r²SCAN+rVV10 predicts that one HF molecule on free-standing monolayer 1H-MoS2 with two S vacancies, one in each face and as close as they can be (dissociated and chemisorbed) (remark: one such state, which may not be the lowest) has a distance of its centre of mass from the sheet's mid-plane of 1.20 Å, a lateral distance of its centre of mass from the defect's centre of 0.00 Å, a Bader charge of the molecule's atoms together of -1.11 e, a shortest distance from the molecule's F to the sheet's Mo of 2.20 Å, a shortest distance from the molecule's H to the sheet's Mo of 2.01 Å and a F-H distance between the molecule's formerly bonded atoms of 2.243 Å.